Calculated properties

crystal & space group & system & functional & remark & defect formation enthalpy ΔHf [eV] \\
\hline
CaF2 & Fm-3m, #225 & neutral fluorine monovacancy (VF), 24-atom cell, F-rich & PBEsol & doubtful: it includes the strain energy of another functional's geometry & 6.6 \\